Simulation summary

Q: What does DFT-r2SCAN give for TiSn9O20 [C2/m]?
A: The bulk over shear modulus is 2.10, the longitudinal sound speed is 7.17 km/s, the transverse sound speed is 3.87 km/s, the mean sound speed is 4.32 km/s, the Debye temperature is 563 K and the minimum lattice thermal conductivity is 1.6 W/(m K).

Task: estimate the DFT-r2SCAN result for MgPt4Zn2Ge [P4/mmm].
Answer: bulk modulus 178 GPa

Q: What does DFT-r2SCAN give for RuMo₂Si [Immm, No. 71]?
A: The formation energy is -0.26 eV/atom.

Task: estimate the DFT-r2SCAN result for Ga₂ZnCu₄Mg [P4/mmm, No. 123].
Answer: colour CIELAB (L*) 82, colour CIELAB (a*) -2, colour CIELAB (b*) -4 and colour CIELAB (C*) 4

Task: estimate the DFT-r2SCAN result for Hf2GaAl [Amm2].
Answer: interband ε2 (3 eV) 13 and interband ε2 (5 eV) 12

Task: estimate the r2SCAN + SOC result for Sr3B2Se6 [C2/c].
Answer: valence spin splitting 0.00 meV, valence spin splitting coefficient α 0.00 eV Å, conduction spin splitting 0.00 meV and conduction spin splitting coefficient α 0.00 eV Å

Task: estimate the DFT-r2SCAN result for SrGeOS₂ [P2₁2₁2₁, No. 19].
Answer: volume 23.2 Å³/atom

Task: estimate the r2SCAN+U result for Cr₂Ti₃VP₆O₂₄ [P1, No. 1].
Answer: net magnetic moment 0.14 μB/atom